{"compound": "β-Si3N4(0001) with 6.0 OH and 6.0 NH per nm²", "system": "etch step (*N)SiF3 + HF(g) → *NH + SiF4(g) (HF breaking the last Si-N back bond, with a neighbouring group of the surface as the proton's relay; once the site has reacted with 2 HF), 1.50 nm² cell", "method": "r²SCAN+rVV10", "remark": "not checked against measurements; a better way to the gas may need less; the surface is metastable, as it has a lower form", "desorption energy E_des of the volatile product [eV]": 0.41}
{"compound": "bare (110) surface of rutile GeO₂", "system": "etch step *Ge + *OH + HCl(g) → *Ge-Cl + H2O(g) (HCl turning OH into H2O; once the site has reacted with 1 HCl), simulation box with 1.07 nm² in-plane area", "method": "rev-vdW-DF2//r²SCAN+rVV10", "remark": "not checked against measurements; a better way to the gas may need less; sensitive to the slab's thickness", "desorption energy E_des of the volatile product [eV]": 2.01}
{"compound": "α-cristobalite SiO₂(101) with single silanols (one OH per surface Si) at 4.9 per nm²", "system": "reaction O-Co(C5H5)* + H2 → O-CoH* + CpH (co-reactant's ligand exchange; following O-H* + CoCp2 → O-Co(C5H5)* + CpH; the grafted Co is bonded to one O and one OH of the surface), slab model with a 1.63 nm² lateral cell", "method": "r²SCAN+rVV10", "remark": "not checked against measurements; the reference surface isn't in its lowest form", "desorption energy E_des (gaseous product) [eV]": 1.15}
{"compound": "H-saturated Si(100)-2×1 (two H per dimer, one on each Si)", "system": "reaction Si-H* + AlH3(NMe3) → Si-AlH2(NMe3)* + H2 (ligand exchange on a hydrogen-ended surface), simulation box cross-sectional area: 1.18 nm2", "method": "HSE06-D3(BJ)//r²SCAN+rVV10 with a CCSD(T) cluster correction", "remark": "not checked against measurements; includes a rearrangement after desorption", "desorption energy of the gaseous byproduct [eV]": -0.08}